SmAg2In [Fm-3m] | r²SCAN | average frequency weighted by the Sm partial VDOS: 105 cm-1 | average frequency weighted by the Ag partial VDOS: 82 cm-1 | average frequency weighted by the In partial VDOS: 97 cm-1